Calculated properties

[DFT-PBEsol] rhombohedral In2GaAlO6 [R3]: elastic Debye temperature = 547.8 K
[DFT (r2SCAN)] InSc2AlN4 [P2/m]: elastic Debye temperature = 736.8 K